| Formula | Space group | Case | Theory | V/N [Å3/atom] |
|---|---|---|---|---|
| Bi2NiS5 | C2/m | - | r2SCAN+rVV10 | 21.5 |
| SnSe3 | C2 | - | r2SCAN+rVV10 | 28.5 |
| Nd3Mn3Fe8B4 | P6/mmm | - | DFT (r2SCAN) | 13.4 |
| Zn2WO5 | C2/m | non-spin-polarized | DFT (r2SCAN) | 13.9 |
| FePd3Sb2 | P-6m2 | - | DFT (r2SCAN) | 17.0 |
| Ga2AlB3 | P-3 | - | DFT (r2SCAN) | 12.9 |
| Ta4CuC | Cm | - | DFT (r2SCAN) | 14.9 |
| MgNi5As4 | I41md | - | r2SCAN+rVV10 | 14.0 |
| CuZrO3 | P21/m | - | DFT (r2SCAN) | 11.2 |
| Co3AuO6 | C2/m | - | r2SCAN+U | 9.8 |
| BiNiO3 | R3 | - | hybrid DFT (HSE06) | 11.5 |
| Y2Mn3Ni | R-3m | - | DFT (r2SCAN) | 18.5 |
| hexagonal Mn3Ge | P63/mmc | - | DFT (r2SCAN) | 13.7 |
| WOSe | Pbca | - | r2SCAN+rVV10 | 16.0 |
| V3Sb2 | Pna21 | - | r2SCAN+rVV10 | 18.2 |
| MgWMo2Se6 | P-1 | no spin | r2SCAN+rVV10 | 20.6 |
| La2Ni2Se5 | Cmc21 | - | r2SCAN+rVV10 | 22.8 |
| Ni2TaSi | Pmc21 | - | DFT (r2SCAN) | 12.3 |
| HgBH4 | P42/mnm | - | r2SCAN+rVV10 | 11.8 |
| NbRuS4 | C2/m | - | r2SCAN+rVV10 | 19.1 |
| ZrNb2O6 | P21/c | - | hybrid DFT (HSE06) | 12.0 |
| Co4Si3 | R3c | - | DFT (r2SCAN) | 10.9 |
| Sc2ZrSiP2S12 | P-1 | - | r2SCAN+rVV10 | 22.1 |
| AlMoO3(PO4) | P213 | - | r2SCAN+rVV10 | 13.5 |
| BiSc2F3 | C2/m | - | r2SCAN+rVV10 | 17.1 |
| Cu2TiO3(SeO3) | P-1 | - | r2SCAN+rVV10 | 11.8 |
| GeBi | P-3m1 | - | r2SCAN+rVV10 | 30.8 |
| Mg6As | R-3 | - | DFT (r2SCAN) | 21.4 |
| Na2Ca6Mg3MnIr4O24 | P-1 | - | DFT (r2SCAN) | 11.2 |
| Ca2AlVO6 | P21/c | - | DFT (r2SCAN) | 10.2 |
| Pt3Hg2Se2 | R-3m | - | DFT (r2SCAN) | 20.4 |
| YAgTa2Te6 | P-1 | - | r2SCAN+rVV10 | 27.8 |